Computed values

When Mg/Mo co-doped tetragonal ZrO₂ (P42/nmc) with 3.12% Mg and 3.12% Mo on the cation sites (zero stress, one Zr₃₀MgMoO₆₄ special quasirandom structure (SQS)) is calculated with GGA-PBEsol (remark: the same calculation in r2SCAN+rVV10 missed its lab check), the relative energy with respect to the ferroelectric Pca2_1 phase is 10.5 meV per formula unit.

When antipolar orthorhombic (Pbca) Hf0.5Zr0.5O2 with S on 1.56% of the anion sites (zero stress, one Hf₁₆Zr₁₆O₆₃S special quasirandom structure (SQS)) is calculated with GGA-PBEsol (remark: not checked against measurements), the relative energy with respect to the ferroelectric Pca2_1 phase is -15.8 meV per formula unit.

When monoclinic (P21/c) Hf0.75Zr0.25O2 with Gd on 12.5% of the cation sites and compensating vacancies on 3.12% of the O sites (stress-free, one quasi-random Hf21Zr7Gd4O62 cell) is calculated with GGA-PBEsol (remark: not checked against measurements), the relative energy with respect to the ferroelectric Pca2_1 phase is -27.7 meV per formula unit.